Calculated properties

Q: What does PBEsol on rescaled r2SCAN geometries give for the bound O–vacancy pair, with the vacancy on the C site, in trigonal Ta2C (P-3m1) (O next to 6 Ta, including the vacancy's formation, O taken from O2 gas, removed C referred to the pure element) (remark: not checked against measurements)?
A: The heat of solution without zero-point correction is -1.48 eV and the zero-point-corrected dissolution energy (zero-point term from r²SCAN) is -1.45 eV.

Q: What does r2SCAN + T-matrix and Boltzmann transport give for the point defect Cu_Si in 3C-SiC (charge -1, 2 unpaired electrons, no free-carrier scattering) (remark: this method missed its lab check on dopants that give free carriers; the defect's scattering is probably a little low; leaves out scattering by the defect's spin or reorientation; may not be converged in the phonon mesh; rough, as its electronic state depends on the k-points; sensitive to a small gap between the defect's levels)?
A: The defect concentration at which κ_latt(300 K) is 10% below its defect-free value is 9.8e+17 cm^-3 and the defect concentration at which κ_latt(300 K) is 50% below its defect-free value is 2.3e+19 cm^-3.

Task: estimate the HSE06 hybrid DFT result for rhodium substituting for dysprosium in cubic Dy2O3 (Wyckoff 8a site, 6-fold coordinated by O, mean neighbour distance 2.28 Å) (remark: less sure for a partly filled d or f shell; the host's gap may be too narrow).
Answer: double acceptor level (-1/-2) above Ev 4.23 eV and double acceptor level (-1/-2) below Ec 1.24 eV

Q: What does r2SCAN+rVV10 give for an unsupported (100) nanosheet comprising 8 cationic layers of t-ZrO2 (P42/nmc) (indexed on a 3.6 × 3.6 × 5.2 Å cell, with 1 × (3 O replaced by 2 N) on each face per 37 Å² cell) (remark: not checked against measurements; it may have no barrier to the lower form; only metastable)?
A: The energy relative to the most stable structure found for this film is 21 meV per cation.

Q: What does HSE06 hybrid DFT give for an interstitial H atom near the interface of a GeO2 layer on Ge(110) (2.4 Å into the Ge from interface 2, bonded to 2 Ge at charge +1, bonded to 1 Ge at charge -1) (remark: one site in one model; shallow levels aren't counted)?
A: The preferred charge state for a Fermi level at the Ge valence-band edge is 1 e and the stable charge q with the Fermi energy at the bottom of the Ge conduction band is -1 e.

Task: estimate the optB88-vdW//rev-vdW-DF2 result for Al(C2H5)2Cl/NiAl(110) with mixed Al/Ni termination (remark: the same calculation in rev-vdW-DF2 missed its lab check on binding energies).
Answer: harmonic Gibbs free energy of adsorption at 10 Pa and 200 °C -0.10 eV and harmonic Gibbs free energy of adsorption at 10 Pa and 300 °C 0.17 eV

Q: What does HSE06-D3//r2SCAN+rVV10 give for Si2Cl6 adsorbed on an amorphous HfO2 surface carrying 6.7 F per nm² (coverage 0.84 per nm², reacted: split into Si2FCl5 (with F from the surface, on Hf) and Cl (on Hf), 1 Si-Cl bond opened) (remark: not checked against measurements; one small patch, and a learned potential made the glass; the surface is metastable, as it has a lower form; other products may be lower)?
A: The energy change on reactive adsorption of the gas-phase molecule (negative if exothermic) is -1.48 eV.

Task: estimate the HSE06 on r2SCAN geometries result for an O atom (bonded to 3 Ga; 3.11 Å from the defect) at an O vacancy (charge 0; the missing O was bonded to 3 Ga; nearest metals Ga at 1.5 Å, Ga at 1.6 Å, Ga at 2.6 Å, Ga at 3.5 Å and Zn at 3.5 Å) in amorphous In-Ga-Zn oxide (In:Ga:Zn = 1:4:1) (remark: such values missed their lab check; a learned potential made the glass; the sign means little, as η is near 1).
Answer: C_Q (e²qQ/h) of ¹⁷O 3.95 MHz

Task: estimate the r2SCAN ΔSCF on r2SCAN+rVV10 geometries result for a W atom (in Cl4W; bonded to 4 Cl, and to N and Ti of the surface) of reacted WCl6 (split into Cl4W (on N and Ti) and 2 × Cl (on Ti)) on clean (100)-oriented TiN surface (coverage 0.86 per nm²) (remark: not checked against measurements; other products may be lower; less sure for a transition metal in a compound).
Answer: W 4f7/2 BE shift from W with 6 bonded Cl neighbors in WCl6 vapor (WF of the adsorbate-free surface added) -8.61 eV, W 4f7/2 binding-energy shift excluding final-state relaxation, with the pre-adsorption surface work function added (reference: W bonded to 6 Cl in gas-phase WCl6) -5.57 eV and final-state (FS) term of the W 4f7/2 CLS (ref. W bound to 6 Cl in WCl6 gas, adsorbate-free surface WF added) -3.04 eV

Q: What does PBEsol ΔSCF on r2SCAN geometries give for an O atom (bonded to 1 Si at 1.62 Å and 1 Ru at 1.98 Å with an angle of 117°; 3.2 Å from the defect's centre; 1.9 Å into the amorphous SiO2 from the electrode's outer plane) at Si on Ru's site (in the electrode's outer plane) in a stack of metal-insulator-metal stack (amorphous SiO2, Ru(0001) electrodes, O excess of 1.1 atoms/nm²) (remark: atoms' shifts narrowly missed their lab check; one small model of the interface)?
A: The O 1s CLS vs. the same atom with the defect absent is -0.99 eV, the initial-state O 1s binding energy shift relative to the same atom in the defect-free structure is -1.07 eV and the O 1s chemical shift due to final-state effects, relative to the same atom in the defect-free system is 0.08 eV.

Task: estimate the PBEsol on r2SCAN+rVV10 geometries result for a shorted capacitor of tetragonal (P4mm) PbZr0.5Ti0.5O3 (001) between Ir-ended IrAl(001) electrodes (17 cation planes thick, ending in PbO, ordered alloy, CsCl-type IrAl strained to fit the film, abrupt single-domain model) (remark: the same calculation in r2SCAN+rVV10 missed its lab check; the electrode is strained by up to 5.7%; includes any change in the interface's bonding).
Answer: electron barrier change ΔΦn upon polarization switching (away from the electrode minus toward it) -0.05 eV

Q: What does HSE06 ΔSCF give for an As atom (bonded to 1 Si at 2.52 Å, 1 Ga at 2.59 Å and 2 In at 2.63 to 2.67 Å; bonded to the added Si; 1.9 Å into the In0.5Ga0.5As from the interface) at a Ga dangling bond (backed by two As and one O) with Si in place of the Ga (charge +1; spin moment 1 μB; 0.5 Å into the In0.5Ga0.5As from the interface) in a stack of Al2O3/cation-terminated In0.5Ga0.5As(001) (remark: atoms' shifts narrowly missed their lab check; one small model of the interface; the alloy is an ordered stand-in; the mean of any spin-split line; the defect has rebonded away from its first site)?
A: The As 3d BE shift (reference: mean line position inside defect-free In0.5Ga0.5As) is 0.67 eV.

Task: estimate the PBE0-D3(BJ)//ωB97X-D3(BJ) result for the metathesis reaction InH2F + AlH3 → InH3 + AlH2F in the gas phase (remark: not checked against measurements).
Answer: ΔHr(T = 298 K) -108.9 kJ/mol

Q: What does DFT (PBEsol) give for the band of the O-H stretch of hydrogen-bonded OH bonded to two Al (the 3rd highest in wavenumber of 4 such; one mode per cell) at the reacting site after the step O-H* + (O)2HfCl2* → (O)3HfCl* + HCl (earlier: HfCl4 binds at O-H and loses Cl as HCl, then the grafted group loses Cl as HCl to another O-H) on hydroxylated α-Al2O3(0001), with 15.3 bridging OH per nm² (1.4 nm² cell) (remark: not checked against measurements; the product may have lower forms)?
A: The IR intensity per cell with the field normal to the surface is 0.8 km/mol.

Q: What does r2SCAN meta-GGA give for an O vacancy with added 2 H near the interface of SiO2 on the polar faces of GaN (0.7 Å into the amorphous SiO2 from interface 1, the Ga face, (0001), of GaN against SiO2) (remark: one site in one model; the same calculation in HSE06 missed its lab check)?
A: The thermodynamic charge-state transition energy (+2/0) from the valence band top of GaN is 1.22 eV.

Task: estimate the r2SCAN+rVV10 result for a Cl atom (in Cl3Zr; bonded to Zr; accepting an H bond from O) of the adsorbed product of the step O-H* + ZrCl4 → O-ZrCl3* + HCl on hydroxylated β-Ga2O3(010), with 5.8 terminal OH and 5.8 bridging OH per nm² (coverage 0.73 per nm²) (remark: the product may have lower forms).
Answer: Cl–Zr bond length 2.53 angstrom, H···acceptor distance of the hydrogen bond accepted from O 2.22 angstrom and vertical offset Δz from the highest non-H atom of the pre-adsorption surface 0.3 angstrom

Q: What does PBEsol ΔSCF on HSE06 geometries give for a Ga atom (bonded to 3 N at 1.88 Å; 2.0 Å from the defect's centre; 6.0 Å into the GaN from the interface at the N face (000-1) of GaN) at interstitial H (charge +1; 5.0 Å into the GaN from the interface at the Ga face (0001) of GaN) in a stack of Al0.25Ga0.75N grown pseudomorphically on GaN(0001) (remark: atoms' shifts narrowly missed their lab check; one small model of the interface; the alloy is an ordered stand-in)?
A: The Ga 2p BE shift (reference: mean line position inside defect-free GaN) is 1.05 eV, the initial-state component of the Ga 2p binding-energy shift, referenced to the average peak position inside the pristine GaN is 1.20 eV and the final-state contribution to the Ga 2p binding-energy shift relative to the mean line inside defect-free GaN is -0.15 eV.

Q: What does r2SCAN meta-GGA give for a struck Si lattice atom in Si2N2O (sinoite structure, axes c < b < a, bonded to 3 N and 1 O, 200-atom cell at 0 K, kicked about 3° off the line of one of its bonds, towards that neighbour, 3° from pointing at a bonded neighbour, 97° from the c axis, on a line that passes 0.1 Å from the O atom 1.6 Å ahead, one trajectory after a recoil of 32.6 eV) (remark: not checked against measurements)?
A: The total formation energy of the relaxed residual defects is 7.38 eV.

Task: estimate the transition-state theory with Eckart tunneling on ωB97M-V//ωB97X-D3(BJ) result for the metathesis reaction TiHI3 + SiH4 → TiH2I2 + SiH3I in the gas phase (remark: not checked against measurements).
Answer: log₁₀[k∞(100 °C)/(cm³ molec⁻¹ s⁻¹)] -25.0, log₁₀[k∞(200 °C)/(cm³ molec⁻¹ s⁻¹)] -22.6, log₁₀[k∞(300 °C)/(cm³ molec⁻¹ s⁻¹)] -21.1 and log₁₀[k∞(400 °C)/(cm³ molec⁻¹ s⁻¹)] -20.0

Q: What does PBE0-D3(BJ)/SMD//B3LYP-D4 give for aqueous Si–Si bond cleavage in SiH(OH)2-SiH3 (a cluster model of silicon) by H2O with the assistance of H3PO4 (3 further explicit waters, etchant at 1 mol/L, direct path with no adduct) (remark: this method missed its lab check; the change with temperature is unreliable)?
A: The per-bond log10 TST rate (rate in s⁻¹) for 1 M etchant at T = 80 °C is -3.1 and the per-bond log10 TST rate (rate in s⁻¹) for 1 M etchant at T = 160 °C is -2.0.

Q: What does r2SCAN-D4//ωB97X-D3(BJ) give for the associated product pair Pt(acac)I + SiH2IOC(CH3)(CHC(CH3)(O)) of the gas-phase ligand exchange between Pt(acac)2 and SiH2I2 (singlet; acac: acetylacetonate) (remark: not checked against measurements)?
A: The ΔH(298 K) relative to separated reactants is -131.1 kJ/mol.

Task: estimate the r2SCAN meta-GGA result for an H atom (of a hydroxyl; nearest O at 0.973 and 2.03 Å; its O has Ga at 1.87 Å (which has 4 O), Zn at 2.28 Å (3 O), In at 2.41 Å (6 O)) at interstitial H (charge -1; as a hydroxyl; nearest metals Zn at 2.2 Å, Ga at 2.2 Å, In at 2.7 Å, Zn at 2.8 Å and Ga at 3.1 Å) in amorphous In-Ga-Zn oxide (In:Ga:Zn = 1:2:1) (remark: such values missed their lab check, which had only other elements; a learned potential made the glass; metals trap two of the electrons, and in HSE06 such forms are almost never as stable as charge +1).
Answer: ²H quadrupole coupling constant C_Q 0.275 MHz and electric-field-gradient (EFG) asymmetry η 0.04

Q: What does r2SCAN meta-GGA give for interstitial O at the coherent interface of C54 TiSi2(001) with O-terminated α-quartz SiO2(0001) (one solute atom per 0.59 nm², matched at 1:1 surface cells, rotated by 0.1°, SiO2 strained by -2.9% and -3.4%, with a the shortest axis and c the longest) (remark: this method missed its lab check; an idealized interface, with no sites tried inside the SiO2; the fracture surfaces are metastable; the host has moments that may be an artifact; the conductor would break within itself first; the bare oxygen-rich face may have a lower form)?
A: The Rice-Wang strengthening energy per solute atom (positive = strengthening, negative = embrittling), solute remaining on the TiSi2 surface is -1.25 eV and the change in ideal work of separation per unit area on solute segregation, solute remaining on the TiSi2 surface is -0.34 J m⁻².

Task: estimate the r2SCAN on HSE06 geometries result for the point defect Rh_i in Si-I (charge +1, spin 1, about Td symmetry, nucleus: Si with 4 Si at 2.36 to 2.40 Å and 1 Rh at 2.75 Å, 2.75 Å from the atom with the most spin, mean of 6 alike) (remark: rough, as it's sensitive to the k-mesh; the isotropic part lacks core polarization).
Answer: ²⁹Si isotropic hyperfine coupling constant -3.47 MHz and axial component b of the ²⁹Si hyperfine tensor (A∥ = a + 2b) -2.40 MHz

Q: What does r2SCAN meta-GGA give for interstitial oxygen in amorphous indium gallium zinc oxide (In:Ga:Zn = 10:1:1) (remark: a learned potential made the glass; not checked against measurements, and a related check on crystals missed)?
A: The spread (1σ) of the 0/-2 defect transition level over sites is 0.19 eV.

Task: estimate the rev-vdW-DF2 result for Al(CH3)Cl2(ad) → Al(CH3)Cl(ad) + Cl(ad) on Al/Co-terminated CoAl(110) precovered with 13.2 × 10¹⁴ Al atoms/cm² (0.91 nm² cell) (remark: this method missed its lab check on clean surfaces' barriers; the saddle has no imaginary mode on a rigid slab; a reactant or product has no intact minimum; further bonds break past the saddle).
Answer: transition-state energy referenced to the vapor-phase reactant -1.81 eV

Task: estimate the r2SCAN+rVV10 result for an O atom (bonded to H and C; donating an H bond to O) of intact adsorbed acetic acid on fluorinated wurtzite ZnO(10-10) (F coverage 11.9 nm⁻²) (coverage 0.75 per nm²) (remark: the surface is metastable, as it has a lower form).
Answer: O–H bond length 1.08 angstrom, O–C bond length 1.28 angstrom, hydrogen-bond distance from the donated H to the O acceptor 1.39 angstrom and vertical offset Δz from the highest non-H atom of the pre-adsorption surface 0.5 angstrom

Q: What does ωB97M-V/SMD//B3LYP-D4 give for the aqueous InCl2(H2O)-NHIn(OH)2(H2O) + HF reaction (In–N cleavage, InN cluster model) (3 further explicit waters, etchant at 1 mol/L, a path on which the metal first binds the new group) (remark: this method missed its lab check; includes the metal's uptake of water; the metal may hold too few waters; forms with a further bridge, which can be much lower, were left out)?
A: The Gibbs free energy of association of the separated reactants into the reactant complex at 25 °C is -51.1 kJ/mol, the activation free energy from the separated reactants to the first transition state (In–F bond formation) at 25 °C is -24.0 kJ/mol, the Gibbs free energy of the intermediate (bond intact, new non-water ligand on the metal) relative to the separated reactants at 25 °C is -55.3 kJ/mol, the free energy of the second transition state (In–N bond breaking and hydrogen transfer) with respect to the isolated reactants at 25 °C is 1.6 kJ/mol and the ΔG of the product complex vs. separated reactants (25 °C) is -72.0 kJ/mol.

Task: estimate the r2SCAN meta-GGA result for an In atom (bonded to 5 O; to 6 O without the defect; 2.81 Å from the defect) at an O vacancy holding one H (charge +1; as H on metal; the missing O was bonded to 4 In; nearest metals In at 2.0 Å, In at 2.3 Å, In at 2.4 Å, In at 2.8 Å and In at 4.0 Å) in amorphous In2O3 (a-In2O3) (remark: not checked against measurements; a learned potential made the glass; without the cell's charged background, about 0.2 eV higher per unit of positive charge; with the core hole its sign may differ).
Answer: initial-state In 1s core-level shift (CLS) from the mean In binding energy in the defect-free film 0.05 eV and initial-state ΔBE(In 1s) vs. the same atom without the defect 0.08 eV

Task: estimate the r2SCAN meta-GGA result for a Zn atom (bonded to 4 O; 3.20 Å from the defect) at interstitial H (charge -1; as a hydroxyl; nearest metals In at 2.6 Å, In at 2.8 Å, In at 2.8 Å, In at 2.8 Å and In at 3.2 Å) in a-InZnO (In:Zn = 2:1) (remark: such values missed their lab check; a learned potential made the glass; it may ionize in a larger cell; metals trap two of the electrons, and in HSE06 such forms are almost never as stable as charge +1; includes a lasting rearrangement of the glass).
Answer: nuclear quadrupole coupling constant C_Q of ⁶⁷Zn -15.2 MHz and electric-field-gradient (EFG) asymmetry η 0.26

Task: estimate the rev-vdW-DF2 result for the reaction SiCl3N(CH3)2* → N(CH3)2* + SiCl3* on Si-terminated ZrSi2(021) (axes c < a < b) (remark: not checked against measurements).
Answer: ΔE_rxn (species adsorbed separately) -1.30 eV

Task: estimate the r2SCAN+rVV10 result for a surface Ga atom (bonded to 3 As, and to O of the adsorbate; 0.5 Å below the adsorbate-free surface's top heavy atom) beside reacted H2O2 (split into H2O (on Ga) and O (on As and Ga)) on clean (110)-oriented GaAs surface (coverage 0.74 per nm²) (remark: other products may be lower).
Answer: shortest Ga–As bond length 2.40 angstrom, longest Ga-As bond distance 2.45 angstrom and gallium–oxygen bond distance to the adsorbate 2.10 angstrom